HfSiO4 (hafnium silicate) (space group No. 141) by r²SCAN → mean phonon frequency (Hf) 169 cm-1, mean phonon frequency (Si) 605 cm-1, mean phonon frequency (O) 517 cm-1
Sc2Pd2O7 (space group No. 227) by r²SCAN → mean phonon frequency (Pd) 279 cm-1, mean phonon frequency (Sc) 223 cm-1, mean phonon frequency (O) 482 cm-1
La3ONSe2 (space group C2/m) by r²SCAN → mean phonon frequency (La) 126 cm-1, mean phonon frequency (O) 328 cm-1, mean phonon frequency (N) 413 cm-1, mean phonon frequency (Se) 121 cm-1
BiPtCe (space group No. 216) by r2SCAN+rVV10 → mean phonon frequency 97 cm-1, Debye temperature of the mean phonon frequency 185 K, widest phonon gap 26 cm-1, zero point energy 18.0 meV/atom, isochoric specific heat at 298 K 0.135 J/(g K)